Computed values

With PBEsol, we obtain for Co3GaGe2 (P6/mmm, No. 191) an elastic modulus C13 of 98.25 GPa, an elastic modulus C33 of 335.4 GPa, an elastic modulus C44 of 93.09 GPa, a largest local magnetic moment (spin contribution) of 0.216 μB, a ν_H of 0.273 and a speed of sound (longitudinal, polycrystalline) of 6.078 km/s.
Calculations on HfPdCu (I4mm, No. 107) with HSE06 yield an elastic modulus C13 of 103.9 GPa, an elastic modulus C33 of 293.8 GPa, an elastic modulus C44 of 66.10 GPa, a ν_H of 0.312, a speed of sound (longitudinal, polycrystalline) of 4.510 km/s and a transverse wave speed c_T in a polycrystalline solid of 2.359 km/s.
Calculations on IrCu (I4_1/amd, No. 141) with HSE06 yield an elastic modulus C13 of 219.1 GPa, an elastic modulus C33 of 363.3 GPa, an elastic modulus C44 of 133.5 GPa, a ν_H of 0.345, a speed of sound (longitudinal, polycrystalline) of 4.742 km/s and a transverse wave speed c_T in a polycrystalline solid of 2.307 km/s.
With r2SCAN, we obtain for SrIn2S4 (I422, No. 97) an elastic modulus C13 of 15.80 GPa, an elastic modulus C33 of 112.9 GPa, an elastic modulus C44 of 15.78 GPa, a ν_H of 0.264, a speed of sound (longitudinal, polycrystalline) of 3.877 km/s and a transverse wave speed c_T in a polycrystalline solid of 2.196 km/s.
Calculations on TiNBr (R-3m, No. 166) (lattice parameters set to ZrNBr values) with r2SCAN+D3(BJ) (remark: doubtful: the result may have an error that comes from the set-up or the analysis) yield an elastic modulus C13 of -5.79 GPa.
Calculations on ScB4N5 (I-4) with PBEsol yield an elastic modulus C13 of 210.9 GPa, an elastic modulus C33 of 524.0 GPa, an elastic modulus C44 of 170.0 GPa, a ν_H of 0.291, a speed of sound (longitudinal, polycrystalline) of 11.57 km/s and a transverse wave speed c_T in a polycrystalline solid of 6.287 km/s.
Calculations on Au3Ag (I4/mmm, No. 139) with r2SCAN yield an elastic modulus C13 of 129.9 GPa, an elastic modulus C33 of 159.9 GPa, an elastic modulus C44 of 35.13 GPa, a ν_H of 0.416, a speed of sound (longitudinal, polycrystalline) of 3.224 km/s and a transverse wave speed c_T in a polycrystalline solid of 1.221 km/s.
Calculations on BaLa2Co (R-3m, No. 166) with PBEsol yield an elastic modulus C13 of 9.52 GPa, an elastic modulus C33 of 36.33 GPa, an elastic modulus C44 of 5.80 GPa, a ν_H of 0.315, a speed of sound (longitudinal, polycrystalline) of 2.399 km/s and a transverse wave speed c_T in a polycrystalline solid of 1.246 km/s.
Calculations on ZrPd (P4/nmm, No. 129) with HSE06 yield an elastic modulus C13 of 98.99 GPa, an elastic modulus C33 of 199.0 GPa, an elastic modulus C44 of 64.08 GPa, a ν_H of 0.322, a speed of sound (longitudinal, polycrystalline) of 4.805 km/s and a transverse wave speed c_T in a polycrystalline solid of 2.462 km/s.
Calculations on CsCaBi (P4/nmm) (at 3 GPa) with PBEsol yield an elastic modulus C13 of 23.55 GPa, an elastic modulus C33 of 45.61 GPa, an elastic modulus C44 of 2.31 GPa, a ν_H of 0.388, a speed of sound (longitudinal, polycrystalline) of 2.676 km/s and a transverse wave speed c_T in a polycrystalline solid of 1.146 km/s.
With r2SCAN, we obtain for Hf2CrAg (P4/mmm) an elastic modulus C13 of 109.9 GPa, an elastic modulus C33 of 151.4 GPa, an elastic modulus C44 of 44.54 GPa, a ν_H of 0.365, a speed of sound (longitudinal, polycrystalline) of 3.940 km/s and a transverse wave speed c_T in a polycrystalline solid of 1.818 km/s.
With PBEsol, we obtain for Co5PbGe (P4/mmm) an elastic modulus C13 of 169.0 GPa, an elastic modulus C33 of 191.5 GPa, an elastic modulus C44 of 44.44 GPa, a largest local magnetic moment (spin contribution) of 1.405 μB, a ν_H of 0.409 and a speed of sound (longitudinal, polycrystalline) of 4.622 km/s.